Relaxed structures from a DFT study of interstitial H in amorphous Ga-Zn oxide (Ga:Zn = 1:5)

They can include metastable forms and reference structures, such as a clean host or a free molecule. Learned potentials proposed many of the starting structures, and made any amorphous part.

A periodic cell (Ga12HO78Zn60, charge -1), relaxed in r2SCAN:
151
Lattice="12.2873 0 0 0 12.2873 0 0 0 12.2873" pbc="T T T"
Zn 11.367 5.787 0.099
Zn 11.373 0.507 0.248
H 11.946 2.864 0.196
O 9.818 7.096 0.198
O 5.03 10.978 0.345
Zn 9.668 3.424 0.409
O 0.931 6.325 0.448
Zn 7.777 0.857 0.605
Zn 3.791 9.677 0.64
Zn 2.139 12.096 0.562
O 2.281 3.392 0.712
O 11.294 2.439 0.803
O 4.111 6.176 0.892
O 3.564 1.065 1.024
Zn 8.6 5.746 0.976
O 12.235 8.931 1.068
Zn 2.349 5.205 1.247
O 8.222 2.56 1.317
Zn 9.264 10.424 1.29
O 7.623 11.51 1.518
Zn 5.423 4.86 1.594
O 10.363 4.913 1.58
O 10.658 11.718 1.639
Zn 10.679 7.907 1.745
Zn 1.362 7.707 1.756
Zn 4.816 12.152 1.829
O 7.02 6.004 1.936
Zn 7.238 8.074 1.909
O 2.928 8.74 1.95
Zn 2.814 2.42 2.293
Zn 12.027 10.442 2.263
O 9.024 8.825 2.414
O 1.356 11.525 2.386
Zn 11.57 3.199 2.643
Zn 4.196 7.277 2.563
O 5.59 8.619 2.648
O 4.425 3.592 2.861
O 2.375 6.276 3.021
O 5.901 0.931 3.083
Zn 8.51 2.679 3.258
O 0.767 4.153 3.324
Zn 2.452 10.116 3.262
Ga 7.322 12.035 3.342
O 11.195 7.079 3.474
O 4.127 11.113 3.485
Zn 9.998 5.509 3.618
Zn 10.368 12.165 3.63
O 11.58 1.437 3.783
Zn 0.947 0.448 3.886
O 8.695 0.795 3.851
Ga 5.614 2.589 3.901
Zn 6.937 5.609 3.925
Zn 0.602 6.044 3.913
O 2.512 1.599 4.014
O 10.106 3.602 3.981
O 7.048 3.659 4.035
Zn 3.515 4.983 4.026
Ga 5.27 9.722 4.047
O 11.019 10.305 4.011
O 5.066 6.142 4.198
Zn 9.828 8.597 4.214
O 6.927 10.521 4.302
O 1.475 8.988 4.437
O 8.563 6.487 4.513
Zn 3.819 0.322 4.766
Zn 1.341 3.082 4.82
Ga 10.713 2.382 5.317
Zn 0.223 10.092 5.288
O 4.529 8.845 5.486
O 5 1.934 5.568
O 2.855 4.102 5.616
O 0.733 6.396 5.832
O 0.998 11.991 5.765
Zn 4.968 6.97 5.939
Zn 2.355 8.244 5.954
O 10.354 0.563 6.109
O 12.266 2.866 6.147
O 9.115 8.81 6.112
Zn 7.614 10.182 6.071
Zn 8.314 6.794 6.4
O 4.231 11.587 6.41
O 9.162 2.802 6.469
O 7.485 12.096 6.545
Ga 3.831 2.905 6.665
Zn 11.451 6.391 6.729
Zn 5.715 0.441 6.899
Zn 1.991 5.36 6.923
Ga 11.851 12.235 6.937
Ga 8.743 1.034 6.951
O 3.269 6.857 7.048
O 6.505 6.598 7.093
O 11.664 10.384 7.055
Zn 4.489 9.786 7.246
Zn 2.415 11.657 7.19
O 2.703 1.678 7.449
O 9.803 5.78 7.398
O 2.156 9.625 7.364
Ga 10.236 9.32 7.494
O 6.571 9.444 7.572
Zn 0.889 2.473 7.811
Ga 9.308 3.993 7.892
O 4.47 3.975 7.992
O 11.365 7.954 8.05
Zn 6.036 4.974 8.174
O 1.338 4.294 8.411
O 12.143 0.854 8.515
Zn 0.628 9.238 8.525
O 5.56 0.902 8.746
O 7.738 4.302 8.741
Zn 6.092 7.827 8.7
O 8.589 1.153 8.781
O 9.422 10.316 8.787
Zn 3.178 7.423 8.929
Zn 7.481 10.334 8.899
O 10.617 3.406 9.036
O 4.413 8.947 9.089
Zn 3.689 1.103 9.177
O 2.582 11.756 9.19
Zn 10.453 6.724 9.294
Zn 3.079 4.138 9.387
Zn 10.391 1.594 9.53
Ga 7.059 0.743 9.778
O 8.727 7.424 9.803
Zn 12.223 4.048 9.949
O 5.969 6.279 9.896
O 1.613 8.339 10.037
Zn 3.093 10.057 10.008
Zn 0.843 12.163 9.982
Zn 7.845 5.676 10.119
O 12.078 10.433 10.093
O 3.078 5.912 10.206
Ga 10.273 10.888 10.343
O 3.139 2.473 10.412
O 11.732 5.907 10.435
O 7.281 11.294 10.445
Zn 1.319 6.532 10.808
O 10.24 0.331 10.951
Zn 1.365 2.675 11.348
Zn 4.713 5.878 11.339
O 6.892 1.565 11.377
Ga 8.808 8.25 11.444
O 8.508 4.623 11.625
Zn 0.661 9.405 11.568
O 0.85 0.735 11.726
O 9.675 9.846 11.72
Zn 7.066 3.385 11.796
O 2.339 10.405 11.808
Zn 4.038 2.575 12.133
O 5.317 4.017 12.095
Zn 6.704 10.411 12.066
O 7.207 8.565 12.262

A periodic cell (Ga12HO78Zn60, charge -1), relaxed in HSE06:
151
Lattice="12.2873 0 0 0 12.2873 0 0 0 12.2873" pbc="T T T"
Zn 11.366 5.791 0.088
Zn 11.367 0.519 0.239
H 11.918 2.878 0.2
O 9.818 7.106 0.197
Zn 9.653 3.428 0.439
O 0.929 6.327 0.439
O 5.039 10.956 0.388
Zn 7.769 0.868 0.615
Zn 3.787 9.658 0.623
Zn 2.146 12.09 0.556
O 2.288 3.39 0.72
O 11.286 2.443 0.808
O 4.111 6.177 0.894
O 3.568 1.061 1.022
Zn 8.596 5.754 0.959
O 12.238 8.93 1.067
Zn 2.342 5.207 1.241
O 8.21 2.564 1.335
Zn 9.258 10.427 1.28
O 7.63 11.52 1.522
Zn 5.419 4.865 1.593
O 10.352 4.925 1.577
O 10.661 11.713 1.626
Zn 1.367 7.703 1.747
Zn 10.678 7.908 1.743
Zn 4.805 12.149 1.846
O 7.023 6.007 1.935
Zn 7.23 8.081 1.908
O 2.928 8.739 1.95
Zn 2.832 2.412 2.295
Zn 12.03 10.447 2.253
O 9.027 8.83 2.41
O 1.36 11.519 2.388
Zn 4.19 7.276 2.565
Zn 11.573 3.185 2.654
O 5.591 8.609 2.678
O 4.43 3.59 2.866
O 2.361 6.272 3.014
O 5.903 0.932 3.089
Zn 8.502 2.67 3.28
O 0.769 4.139 3.323
Zn 2.454 10.111 3.257
Ga 7.318 12.034 3.338
O 11.191 7.074 3.469
O 4.125 11.111 3.505
Zn 9.99 5.504 3.611
Zn 10.368 12.168 3.608
O 11.582 1.426 3.788
Zn 0.953 0.443 3.891
O 8.691 0.78 3.858
Ga 5.611 2.587 3.903
Zn 6.929 5.601 3.919
Zn 0.598 6.029 3.919
O 2.513 1.592 4.016
O 10.109 3.59 3.983
O 7.04 3.651 4.046
Zn 3.51 4.984 4.017
O 11.028 10.308 4.003
Ga 5.269 9.725 4.054
O 5.059 6.139 4.202
Zn 9.841 8.6 4.204
O 6.917 10.532 4.306
O 8.556 6.467 4.517
O 1.493 9.002 4.464
Zn 3.822 0.322 4.783
Zn 1.344 3.08 4.821
Ga 10.715 2.374 5.318
Zn 0.222 10.102 5.283
O 4.539 8.853 5.501
O 5 1.939 5.568
O 2.859 4.099 5.608
O 0.701 6.351 5.83
O 1.003 11.988 5.773
Zn 4.965 6.966 5.941
Zn 2.407 8.298 5.971
O 10.356 0.567 6.119
O 12.268 2.841 6.14
O 9.126 8.817 6.101
Zn 7.617 10.18 6.062
Zn 8.31 6.783 6.396
O 4.241 11.591 6.431
O 9.161 2.795 6.468
O 7.49 12.088 6.573
Ga 3.832 2.914 6.66
Zn 11.438 6.385 6.741
Zn 5.721 0.461 6.903
Zn 1.991 5.363 6.907
Ga 11.854 12.237 6.932
Ga 8.748 1.032 6.952
O 3.262 6.864 7.046
O 11.662 10.389 7.05
O 6.502 6.598 7.093
Zn 2.421 11.646 7.199
Zn 4.545 9.8 7.259
O 2.712 1.69 7.444
O 9.788 5.774 7.406
O 2.153 9.632 7.404
Ga 10.239 9.328 7.479
O 6.593 9.442 7.579
Zn 0.897 2.476 7.804
Ga 9.297 3.986 7.888
O 4.465 3.985 7.979
O 11.351 7.958 8.041
Zn 6.035 4.976 8.179
O 1.333 4.299 8.402
O 12.148 0.849 8.507
Zn 0.611 9.229 8.534
O 5.568 0.937 8.743
O 7.734 4.294 8.738
Zn 6.101 7.821 8.704
O 8.592 1.149 8.778
O 9.443 10.312 8.786
Zn 3.18 7.426 8.928
Zn 7.515 10.37 8.875
O 10.604 3.402 9.024
O 4.425 8.942 9.089
Zn 3.693 1.117 9.17
O 2.585 11.772 9.195
Zn 10.441 6.736 9.291
Zn 3.068 4.136 9.372
Zn 10.398 1.586 9.514
Ga 7.059 0.759 9.774
O 8.72 7.42 9.819
Zn 12.201 4.055 9.942
O 5.97 6.274 9.9
O 1.611 8.33 10.036
Zn 3.081 10.057 9.974
Zn 0.843 12.166 9.982
Zn 7.841 5.667 10.117
O 12.085 10.429 10.097
O 3.078 5.91 10.201
Ga 10.288 10.881 10.342
O 3.139 2.48 10.41
O 11.723 5.917 10.425
O 7.241 11.306 10.423
Zn 1.317 6.519 10.797
O 10.253 0.322 10.936
Zn 4.705 5.865 11.335
O 6.916 1.569 11.373
Zn 1.366 2.669 11.355
Ga 8.804 8.253 11.45
O 8.502 4.618 11.626
Zn 0.678 9.401 11.567
O 0.851 0.724 11.732
O 9.659 9.851 11.707
Zn 7.06 3.384 11.802
O 2.356 10.396 11.796
Zn 6.694 10.418 12.043
Zn 4.024 2.584 12.132
O 5.318 4.016 12.103
O 7.209 8.575 12.264
